First-principles data

Crystal; Space group; Method; Remark; Result
La2Ta3NbIr4; C222, #21; GGA-PBEsol; -; average volume per atom 20.8 Å³ per atom
YInSc2Al2N6; Cm, #8; DD-RSH-CAM; -; calculated lowest direct bandgap 2.909 eV
PdAg; P-6m2, #187; r²SCAN; without LO-TO splitting; top zone-centre optical mode 196 cm⁻¹
TeBr3; Cm, #8; r²SCAN+D3(BJ); -; lowest zone-centre optic mode frequency (negative when imaginary) 30.86 cm⁻¹